DFT results

RS-DDH gives KSrRhH6 [F-43m] (+1% biaxial strain in the (110) plane) a theoretical band gap of 5.40 eV.